compound; symmetry; system; theory; result
BaLuP2O8; P-3m1, No. 164; biaxially strained by -2% in the (0001) plane; optB86b-vdW; DOS near E_F (about ±0.4 eV) 0.753 states/eV per atom
WVO4; I41md, No. 109; ε_[100] = +3%, uniaxial; DFT-r2SCAN; "DOS near E_F (about ±0.4 eV) 0.364 states/eV per atom; strain energy 13.21 meV/atom; tension-positive uniaxial stress 13.75 GPa"